When an O_N center in V₃AsN (Cmcm) (1 of 6 replaced) is calculated with mBEEF, the density of electronic states g(E) within roughly 0.4 eV on either side of the Fermi level is 0.807 states/eV per atom. We ran optB88-vdW on a Va_Se⁰ center (site 1 of 3) in ordered Hf₀.₅Ti₀.₅Se₁.₅Te₀.₅ (Pm) (24 atoms per supercell) and found that its density of electronic states g(E) within roughly 0.4 eV on either side of the Fermi level is 0.499 states/eV per atom. We ran OFR2 on a Va_Ga⁰ center (9-fold site) in CaCoGa₆ (P4/mmm) (32 atoms per supercell) and found that its density of electronic states g(E) within roughly 0.4 eV on either side of the Fermi level is 0.469 states/eV per atom. When a Fe_Nb center in niobium monosulfide (P6̄m2) (with 12.5% iron) is calculated with GGA-PBEsol, the density of electronic states g(E) within roughly 0.4 eV on either side of the Fermi level is 0.605 states/eV per atom, the spin polarisation in the vicinity of the Fermi level is -8.98 %, the total spin moment per cell is 1.668 μ_B and the max. atomic spin moment ms is 1.723 μ_B. When a neutral Cl vacancy in a sheet of AgBrCl (36-atom cell) is calculated with HSE (remark: doubtful: the run may have ended in a false, metastable or unconverged electronic or spin state), the density of electronic states g(E) within roughly 0.4 eV on either side of the Fermi level is 0.646 states/eV per atom. We ran TASK on molybdenum diphosphide (P2₁) and found that its density of electronic states g(E) within roughly 0.4 eV on either side of the Fermi level is 0.150 states/eV per atom. We ran HISS on an Au_Ta center in AlB2-type tantalum diboride (1 of 24 replaced) and found that its density of electronic states g(E) within roughly 0.4 eV on either side of the Fermi level is 0.245 states/eV per atom. When Ta₆Fe₇ μ phase is calculated with r²SCAN, the density of electronic states g(E) within roughly 0.4 eV on either side of the Fermi level is 0.841 states/eV per atom, the spin polarisation in the vicinity of the Fermi level is 12.14 % and the max. atomic spin moment ms is 2.587 μ_B. When MnCo2Al3 (P4/mmm) is calculated with GGA-PBEsol, the density of electronic states g(E) within roughly 0.4 eV on either side of the Fermi level is 0.531 states/eV per atom, the spin polarisation in the vicinity of the Fermi level is -21.80 % and the max. atomic spin moment ms is 1.955 μ_B. When a Va_Al⁰ center (5-fold site) in La₂CuGa₄Al₃ (P4̄m2) (30 atoms per supercell) is calculated with GGA-PBEsol (remark: doubtful: the average over energy may be far from the value at the Fermi level itself, and can even change the other way), the density of electronic states g(E) within roughly 0.4 eV on either side of the Fermi level is 0.307 states/eV per atom. When TiNbC (R-3m) is calculated with GGA-PBEsol, the density of electronic states g(E) within roughly 0.4 eV on either side of the Fermi level is 0.644 states/eV per atom. When Ti₃TaC₂As₂ (P3m1) is calculated with LDA, the density of electronic states g(E) within roughly 0.4 eV on either side of the Fermi level is 0.471 states/eV per atom. When Pt substituting for Ag in Au5Ag (P4/mmm) (1 in 4) is calculated with AM05, the density of electronic states g(E) within roughly 0.4 eV on either side of the Fermi level is 0.308 states/eV per atom. When a Seᵢ⁰ center in CaCu₂Sb₂O₄Se₂ (I4/mmm) (44 atoms per supercell) is calculated with N12, the density of electronic states g(E) within roughly 0.4 eV on either side of the Fermi level is 0.290 states/eV per atom. When a Cr_Nb⁰ center in CrNbCN (R3m) (28 atoms per supercell) is calculated with HSE, the density of electronic states g(E) within roughly 0.4 eV on either side of the Fermi level is 0.130 states/eV per atom, the spin polarisation in the vicinity of the Fermi level is -85.51 %, the total spin moment per cell is 19.01 μ_B and the max. atomic spin moment ms is 2.553 μ_B. When Sn substituting for Ga in LaY2Ga6 (P-31m) (1 in 18) is calculated with GGA-PBEsol, the density of electronic states g(E) within roughly 0.4 eV on either side of the Fermi level is 0.441 states/eV per atom.